CaMgPt₂O₆ in #146 by DFT (PBEsol) (remark: doubtful) -> average ε_∞ 10.79, directionally averaged long-wavelength refractive index 3.285
VTa₂Nb₂ in #12 by DFT-LDA -> formation energy per atom 0.05 eV/atom